DFT results

- NaGaGeO4 [I-4], neutral oxygen interstitial (O_i), 35-atom cell, chemical potentials of the pure elements: DFT (LDA) (remark: doubtful: it includes the strain energy of another functional's geometry) formation energy 1.08 eV
- SnAt2 [P63mc], 2D sheet, number of layers: 1: hybrid DFT (HSE06) theoretical band gap 2.13 eV
- α-Bi2SeO5 [Aem2], neutral Se vacancy, 32-atom cell, from the pure elements: rev-vdW-DF2 formation energy 6.26 eV
- LaNbO4 (010) [P2/c], film 5.7 angstroms in thickness: HSEsol+SOC ionization potential 7.81 eV
- InGa4BP6 [P3m1], neutral phosphorus antisite on the gallium site (P_Ga) (site 3 of 4), 48-atom cell, chemical potentials of the pure elements: PBEsol+D3(BJ) (remark: doubtful: it includes the strain energy of another functional's geometry) formation energy 2.59 eV
- NbCr (110) [Pm-3m], film 6.5 angstroms in thickness: DFT (r2SCAN) surface energy 2.27 J/m²
- Mn3FeB4 [Pm], platinum substituting for iron (Pt_Fe), 1/4 substitution: SevenNet-0 (machine-learned potential) substitution energy 0.89 eV
- WMoTe4 [Cmm2], sheet, 3 layers: MS1 (remark: doubtful) mean electron effective mass 0.38 electron masses
- Mg3Pd4Al2 [P-3m1]: OFR2 density of states within about 0.2 eV of the Fermi level 0.374 states/eV per atom
- CaPd2Sb [Pnma], (110) surface, 7.8 Å film: DFT (r2SCAN) mean distance to the nearest neighbour 2.708 Å, distance between the film's outermost nuclei 6.655 Å, shortest distance between two atoms 2.604 Å
- InGa2P2Sb (010) [Imm2], film 4.1 angstroms in thickness: hybrid DFT (HSE06) ionization potential 4.60 eV
- RuAgO3 [Pmmm]: hybrid DFT (HSE06) (remark: doubtful: the average over energy may be far from the value at the Fermi level itself, and can even change the other way) density of states within about 0.4 eV of the Fermi level 0.218 states/eV per atom
- V5Mo [Cmmm]: DFT (r2SCAN) lattice constant a 4.240 Å, lattice constant b 12.80 Å, lattice constant c 3.013 Å, density 7.123 g/cm³, mean distance to the nearest neighbour 2.565 Å, mean distance from V to its 8 nearest neighbours 2.606 Å
- CoPt2Cu [R3m], (11-20) surface, 6.7 Å film: hybrid DFT (HSE06) theoretical band gap 0.00 eV
- Fr5PtPoO2 [P4/mmm]: DFT (r2SCAN) (remark: doubtful: the average over energy may be far from the value at the Fermi level itself, and can even change the other way) density of states within about 0.4 eV of the Fermi level 0.586 states/eV per atom
- In2S3 [Pbam], sheet, 2 layers: r2SCAN+D3(BJ) electron affinity 4.52 eV